DFT results

At the r²SCAN+rVV10 level, the band of the bend of OH bonded to two Hf (the 2nd highest in wavenumber of 5 such; one mode per cell) at the reacting site before the step O-H* + MoO2Cl2 → O-MoO2Cl* + HCl on HfO₂ (amorphous, surface OH: 6.7 nm⁻²) (simulation cell of 1.2 nm²) (remark: such values missed their lab check in r2SCAN+rVV10; one small patch, and a learned potential made the glass) shows a harmonic frequency of 794 cm-1 and a ν̃_harm with H replaced by ²H of 596 cm-1.